Calculated properties

Rb<sub>3</sub>PtH<sub>5</sub> (P4/mbm), neutral hydrogen vacancy (VH) (6-fold site), 36 atoms/cell by vdW-DF-cx => calculated largest energy gap near the Fermi level 2.194 eV, calculated E<sub>LUMO</sub> − E<sub>HOMO</sub> 0.313 eV
L12 PtNi<sub>3</sub> (Pm-3m), (311)-oriented surface, t<sub>film</sub> = 4.3 Å by DFT (PBEsol) => DOS within ~0.2 eV of E<sub>F</sub> 1.739 states/eV per atom, electron spin polarization in an energy window around E<sub>F</sub> -73.79 %, largest local magnetic moment (spin contribution) 0.831 μ_B
RuP (C2/m) by DFT (PBEsol) => Debye temperature (elastic) 327.6 K
Sn3Si7 (Imm2), Bi substituting for Si (site 1 of 7), 1 in 21 by r²SCAN+SOC => DOS within ~0.4 eV of E<sub>F</sub> 0.150 states/eV per atom
Ba<sub>2</sub>Mg<sub>3</sub>Zn (R-3m) by DFT (PBEsol) => DOS within ~0.4 eV of E<sub>F</sub> 0.907 states/eV per atom
Mn2GeI6 (P-31m), sheet, 1 layer by HSE06 hybrid DFT (remark: not the ground state) => ionization potential 6.38 eV
Al<sub>4</sub>TeSe<sub>2</sub>S (P3m1), iodine substituting for sulfur (IS), sublattice concentration 1/4 by HSE03 (remark: doubtful) => net spin magnetization integrated over the cell 0.500 μ_B, largest local magnetic moment (spin contribution) 0.022 μ_B
Sr<sub>3</sub>Ni<sub>3</sub>Ga<sub>4</sub> (R3m) by DFT (PBEsol) => DOS within ~0.2 eV of E<sub>F</sub> 0.391 states/eV per atom, G<sub>VRH</sub> 30.86 GPa, modulus of elasticity (Hill average) 80.04 GPa, elastic tensor component C<sub>11</sub> 110.7 GPa, elastic tensor component C<sub>12</sub> 46.30 GPa, elastic tensor component C<sub>13</sub> 46.43 GPa
MgH<sub>4</sub>O<sub>2</sub>I<sub>2</sub> (C2/m), sulfur substituting for iodine (SI), sublattice concentration 1/6 by BEEF-vdW (remark: doubtful: it includes the strain energy of another functional's geometry) => energy of substitution 1.95 eV
Sr3HfGe2O9 (P-3m1) by DD-r²SCANH => calculated largest energy gap near the Fermi level 5.472 eV, calculated E<sub>LUMO</sub> − E<sub>HOMO</sub> 5.472 eV
CdI2 (R-3m), sheet, 3 layers by r²SCAN+D3(BJ) => electron band mass 0.50 m_0
LuScPd<sub>2</sub> (Immm) by optB88-vdW => DOS within ~0.4 eV of E<sub>F</sub> 0.651 states/eV per atom
Ba<sub>5</sub>P<sub>4</sub> (Cmce), (001)-oriented surface, t<sub>film</sub> = 12.5 Å by PET-OMat-S (machine-learned potential) => surface energy 0.33 J m-2
CdInSbSe, film, in (11-20) orientation,, ~9 Å thick, indexed on the ordered crystal's axes, outermost Sb replaced by Bi by HSE06 hybrid DFT => electron affinity χ 3.46 eV
Au<sub>4</sub>AlP<sub>10</sub> (R3m) by DFT-LDA => DOS within ~0.4 eV of E<sub>F</sub> 0.233 states/eV per atom
SrIn<sub>6</sub>Ga<sub>2</sub> (P4/mmm), zinc substituting for gallium (ZnGa), sublattice concentration 1/8 by HISS => DOS within ~0.4 eV of E<sub>F</sub> 0.367 states/eV per atom
In<sub>3</sub>Ga<sub>2</sub>PAs<sub>4</sub> (Cm), (010)-oriented surface, t<sub>film</sub> = 8.3 Å by r²SCAN+rVV10 => electron affinity χ 3.86 eV
MnFeB<sub>3</sub> (Cmcm), (001)-oriented surface, t<sub>film</sub> = 10.3 Å by r2SCAN meta-GGA => net spin moment 0.82 Bohr magnetons per atom
CuAl2-type Ta<sub>2</sub>Ni, (100)-oriented surface, t<sub>film</sub> = 6.2 Å by HSE06 hybrid DFT (remark: doubtful: it includes the strain energy of another functional's geometry) => surface energy 2.96 J m-2
MnCl4 (P2/c), neutral Cl interstitial, 30-atom cell by rVV10 (remark: doubtful) => calculated largest energy gap near the Fermi level 0.524 eV
CsKNa<sub>2</sub>Te<sub>2</sub> (P-3m1), (10-10)-oriented surface, t<sub>film</sub> = 9.3 Å by HSE12 => ionization potential 4.41 eV
LaRu<sub>2</sub>GeN (Cmcm), neutral ruthenium vacancy (VRu), 30-atom supercell, elemental reference states by PET-OMAD-S (machine-learned potential) => ΔE<sub>f</sub> 1.06 eV
Mg<sub>4</sub>Sc<sub>3</sub>Ag (P4/mmm), hafnium substituting for scandium (HfSc) (14-fold site), sublattice concentration 1/12 by HSE06 hybrid DFT => DOS within ~0.4 eV of E<sub>F</sub> 0.573 states/eV per atom
Mn<sub>5</sub>Fe<sub>2</sub> (C2/c), (110)-oriented surface, t<sub>film</sub> = 7.9 Å by DFT (PBEsol) (remark: doubtful) => workfunction 4.32 eV
Sn<sub>2</sub>GeCl<sub>8</sub> (P2<sub>1</sub>/c) by r²SCAN+rVV10 => density ρ 3.473 g/cm³, avg. NN distance r<sub>NN</sub> 2.410 Å, length of lattice vector a 6.862 Å, b-axis length 6.367 Å, lattice parameter c 13.96 Å, cell angle beta (conventional cell) 111.5 deg
InGe<sub>6</sub>Te<sub>8</sub> (R-3), free-standing 2D crystal, 1 ML by rMS-RPBEl => calculated VBM–CBM gap 0.00 eV
Al<sub>2</sub>B<sub>3</sub>N<sub>5</sub> (I-4m2), silicon substituting for boron (SiB) (site 2 of 2), with 16.7% silicon by mBJ => calculated largest energy gap near the Fermi level 3.961 eV, calculated E<sub>LUMO</sub> − E<sub>HOMO</sub> 0.000 eV
In<sub>3</sub>AlAs<sub>4</sub> (R-3m), neutral arsenic vacancy (VAs) (next to 3 Al and 3 In), 32-atom supercell, elemental reference states by HSE06 hybrid DFT (remark: doubtful: it includes the strain energy of another functional's geometry) => ΔE<sub>f</sub> 0.18 eV
Sb2Te2Se3 (C2/m) by SevenNet-l3i5+D3(BJ) (machine-learned potential) (remark: doubtful: it relaxed to a cell whose proportions differ from the given one's by over 8%) => cell volume per atom 29.8 A^3/atom
InGa<sub>3</sub>P<sub>3</sub>Sb (Pm) by HSE06 hybrid DFT => electron band mass 0.10 m_0
Sr4Ca3Au2 (C2/m) by DFT (PBEsol) => Debye temperature (elastic) 135.2 K
BaRh<sub>2</sub>Zn (R-3m), silver substituting for rhodium (AgRh), with 12.5% silver by r²SCAN+SOC => DOS within ~0.4 eV of E<sub>F</sub> 0.540 states/eV per atom